MgSiPAs in R3m, (0001) in-plane biaxial strain of +1.5% | AM05 | calculated band gap: 0.00 eV
Ta2W2C3N in Fmm2, -3% biaxial strain in the (001) plane | rSCAN | calculated band gap: 0.00 eV
TaAl2 in P6222, at 4 GPa | AM05 | calculated band gap: 0.00 eV
SnPb3Te4 in Pm-3m | r²SCAN | calculated band gap: 0.29 eV